Calculated properties

Task: estimate the LDA result for a nanosheet of HfSn<sub>2</sub>Se<sub>6</sub> [P-31m] (1 layer thick).
Answer: ionization potential 6.2 eV

Q: What does HSE06 give for In incorporated on the Al sublattice in Ta<sub>5</sub>Al<sub>3</sub>C [P-31m] (1/18 substitution)?
A: The density of states within about 0.4 eV of the Fermi level is 0.283 states/eV per atom.

Q: What does r2SCAN+rVV10 give for As incorporated on the Ge sublattice (5-fold site) in Y<sub>2</sub>CoNi<sub>4</sub>Ge<sub>3</sub> [P-4m2] (1/9 substitution) (remark: doubtful)?
A: The net spin moment of the cell is 8.05 μB.

Task: estimate the PBEsol result for a neutral Mg vacancy defect in K<sub>2</sub>MgC<sub>2</sub>O<sub>6</sub> [R-3m] (44-atom simulation cell) (remark: doubtful: the moment doesn't fit the electron count, so bands are partly filled on this k-mesh).
Answer: calculated widest gap near the Fermi level 4.533 eV and calculated gap between filled and empty levels 0.000 eV

Task: estimate the r2SCAN result for a (110) slab of BaPdCuGa<sub>2</sub> [P4/nmm] (d<sub>slab</sub> = 6.5 Å).
Answer: work function 3.0 eV

Q: What does HISS give for NaH<sub>4</sub>AsO<sub>5</sub> [P2<sub>1</sub>/m]?
A: The calculated widest gap near the Fermi level is 7.262 eV and the calculated gap between filled and empty levels is 7.262 eV.

Q: What does vdW-DF-cx give for Ta incorporated on the Zn sublattice in stannite copper zinc tin sulphide (1/4 substitution) (remark: doubtful: it includes the strain energy of another functional's geometry)?
A: The substitution energy is 1.0 eV.

Task: estimate the r2SCAN+D4 result for the (11-20) surface of NiAs-type AlP [P63/mmc] (10.7 Å film).
Answer: density of states within about 0.4 eV of the Fermi level 0.173 states/eV per atom

Task: estimate the r2SCAN+SOC result for a neutral Y antisite on the Ga site (5-fold site) in YPtGa<sub>4</sub> [P2<sub>1</sub>/m] (24-atom simulation cell).
Answer: density of states within about 0.4 eV of the Fermi level 0.291 states/eV per atom

Q: What does vdW-DF2 give for In incorporated on the Ge sublattice (next to 4 Sn) in Sn<sub>5</sub>Ge<sub>7</sub> [P3] (1/21 substitution)?
A: The density of states within about 0.4 eV of the Fermi level is 0.157 states/eV per atom.

Q: What does PBEsol give for a film, in (001) orientation, of Sr<sub>2</sub>PdIn<sub>2</sub> (approximately 11 Å thick, indexed in the ordered unit cell, with Al on the outermost In sites)?
A: The density of states within about 0.2 eV of the Fermi level is 0.733 states/eV per atom.

Q: What does HSE03 give for In incorporated on the Pd sublattice (site 1 of 4) in NbPd<sub>9</sub>Ag<sub>2</sub> [P4/mmm] (1/18 substitution)?
A: The density of states within about 0.4 eV of the Fermi level is 0.604 states/eV per atom.